Mg-Ru-Ga compound MgRuGa [I4mm, no. 107], (110) face, 11.2 Å film; DFT (PBEsol); γ_surf 1.61 J/m2
Ga-Al compound Ga2Al [P4/mmm, no. 123], (001) face, 12.2 Å film; DFT (r2SCAN); γ_surf 0.57 J/m2
Rh3GeBi2 [Cmc21, no. 36], (100) face, 17.4 Å film; DFT (r2SCAN); γ_surf 0.77 J/m2
La-Cu-Zn compound La4CuZn [P4/mmm, no. 123], (110) face, 10.5 Å film; HSE12 (remark: doubtful: it includes the strain energy of another functional's geometry); γ_surf 0.79 J/m2